DFT results

breaking of the Si-O bond in a cluster model of SiGe, Si(GeH3)3-OH, on reaction with HF in the aqueous phase, associative attack at 1 molar etchant, with 3 more water molecules included explicitly by r2SCAN-D4/SMD//B3LYP-D4 (remark: this method missed its lab check; the change with temperature is unreliable) -> log10 of the per-bond transition state theory rate in s⁻¹ at 80 °C in 1 M etchant 3.1
AlH(CH3)2* dissociation to Al(CH3)2* and H* on the Al/Ir-terminated IrAl(110) surface at a preadsorbed CH2CHCH2 coverage of 2.9 nm⁻², slab area 1.02 × 10⁻¹⁴ cm² per cell by r2SCAN+rVV10//rev-vdW-DF2 (remark: the same calculation in rev-vdW-DF2 missed its lab check on clean surfaces' barriers; an earlier saddle may be higher) -> activation energy (E_a) relative to the adsorbed reactant state 1.28 eV, reverse reaction barrier with respect to separately adsorbed products 1.35 eV, E_a,app (from the gas-phase reactant) -2.02 eV
CHOH adsorbed on PF3-precovered Ru(0001) with 2.9 PF3 per nm², slab area 1.02 × 10⁻¹⁴ cm² per cell by rev-vdW-DF2 (remark: an adsorbed state may be short-lived) -> q_ads (Bader) -0.32 e, work-function difference between the surface with and without the adsorbate -0.27 eV, harmonic ν_max of the adsorbate 3493 cm-1
ordered Mg0.5Zn0.5Se (space group P-4m2), Te(Se) center, ordered phase of the alloy by HSE06 hybrid DFT -> shortest Te–Se separation, defect charge +2 2.61 Å, Te displacement from the ideal lattice site, charge state +2 0.71 Å
interstitial H in amorphous In-Ga-Mg oxide (In:Ga:Mg = 1:1:1), 154-atom sample no. 3 by r2SCAN meta-GGA (remark: a learned potential made the glass; not checked against measurements; the RPA puts such levels lower in energy) -> position of the (+1/-1) defect level below the bottom of the conduction band (energetically most favourable site for each charge, hydride centres only at -1) -0.72 eV, (+1/-1) charge transition level below the conduction band minimum, between the most stable site of each charge state -0.43 eV
a single Pt adatom on Ag(111) under 1.5% of biaxial tension by r2SCAN+rVV10 -> shortest distance to an Ag atom at the most stable adsorption site 2.60 Å, vertical adatom height in the most favourable adsorption site, referenced to the clean surface's outermost atom 1.85 Å, Bader charge at the preferred adsorption site -0.44 e, abs(m_s) of the adatom from Hirshfeld partitioning, lowest-energy adsorption site 0.00 μ_B
Ga-Zn-O in the amorphous phase (Ga:Zn at. ratio 2:1), O atom (bonded to 2 Ga and 2 Zn at 1.88 to 2.11 Å), no defects, quench #6 by r2SCAN with semicore states (remark: such values missed their lab check; a learned potential made the glass) -> ¹⁷O quadrupole coupling constant (C_Q) 2.11 MHz
single F-for-O substitution in an amorphous oxide with cation composition In:Ga:Zn = 1:2:1, fourfold O site in the pristine host, with Zn at 1.99 Å, In at 2.16 and 2.23 Å, and Ga at 2.18 Å by r2SCAN meta-GGA (remark: a learned potential made the glass; not checked against measurements; one site in one model) -> Fermi level, counted upwards from the conduction band minimum, at which the ion takes two electrons and parts into a neutral O vacancy and a distant ion (charge +1) 0.49 eV
In-Zn-O in the amorphous phase (In:Zn at. ratio 2:1), Zn atom (neighbours O at 1.91, 1.93, 1.96 and 2.18 Å; nearest metal Zn at 2.93 Å), no defects, quench #5 by r2SCAN ΔSCF (remark: not checked against measurements; a learned potential made the glass) -> Zn 2p core-level binding energy shift relative to the Zn average in the defect-free film -0.12 eV
Ti3SiC2 (space group P63/mmc), Fe(i) center by PBEsol on r2SCAN geometries (remark: not checked against measurements) -> heat of solution of Fe from bulk iron 0.89 eV
rhombohedral Sb2Te3, Ag(Sb) center, μ_i = μ_i(pure element) for every species by HSE06 hybrid DFT (remark: an unsure finite-size correction; not checked against measurements) -> midgap formation energy -0.34 eV, equilibrium charge state for a mid-gap Fermi level -2 e, formation energy (charge -2, Fermi level at VBM) 0.14 eV
S added to a Si dangling bond backed by two C and one N, near the interface between nitrided SiO2 and the (11-20) face of 4H-SiC, 0.7 Å on the 4H-SiC side of interface 2 by HSE06 hybrid DFT (remark: one site in one model) -> net spin magnetic moment in charge state -1 0.00 μ_B, minimum bond length at the S atom (S–Si bond), charge state -1 1.984 Å, IAO charge of the S atom, charge state -1 -0.67 e